Simulation summary

Formula  Symmetry  Functional  Remark  Formation energy referenced to the P3m1 phases of W2Ta2S3Se5 and W2Ta2S3Te5 [meV atom⁻¹]
W2Ta2S3Te3Se2  P3m1  DFT-LDA  doubtful: it includes the strain energy of another functional's geometry  9.682